First-principles data

1. monoclinic Ca6SeTe3S2 in #5: GGA-PBEsol formation energy -1.9 eV per atom
2. hexagonal Ag2B in #194: SCAN formation energy 0.8 eV per atom
3. LaAuO2 in R-3m: GGA-PBEsol formation energy -2.2 eV per atom
4. orthorhombic KNa2AuO2 in #58: WC formation energy -1.2 eV per atom
5. monoclinic ordered Ba0.2Ca0.8O in #12: r2SCAN+D3(BJ) (remark: doubtful: it includes the strain energy of another functional's geometry) formation energy -3.1 eV per atom
6. orthorhombic LaNbO4 in #36: SevenNet-l3i5 (machine-learned potential) formation energy -3.1 eV per atom
7. orthorhombic K2AgF3 in #71: r2SCAN+SOC formation energy -2.3 eV per atom
8. Sr3Sc2Cu2O5Se2 in I4/mmm: mBEEF (remark: doubtful: it includes the strain energy of another functional's geometry) formation energy -2.6 eV per atom
9. rhombohedral NaTlS2 in #160: r2SCAN meta-GGA formation energy -0.7 eV per atom
10. orthorhombic PbTi2SnO6 in #38: LAK (remark: doubtful: it includes the strain energy of another functional's geometry) formation energy -2.6 eV per atom
11. Sn2Se3Te in P3m1: r2SCAN+D3(BJ) formation energy -0.3 eV per atom
12. tetragonal AgLi2AsS4 in #121: PET-OMAD-S (machine-learned potential) formation energy -0.6 eV per atom
13. Ca4TeSeF4 in Cmmm: GGA-PBEsol (remark: doubtful: it relaxed to a cell whose proportions differ from the given one's by over 8%) formation energy -3.1 eV per atom
14. hexagonal LaScZn4 in #191: r2SCAN+SOC formation energy -0.4 eV per atom
15. Cd4Co in I4/m: GGA-PBEsol formation energy 0.2 eV per atom
16. tetragonal Hg2SnPbAs4 in #121: r2SCAN+SOC formation energy 0.0 eV per atom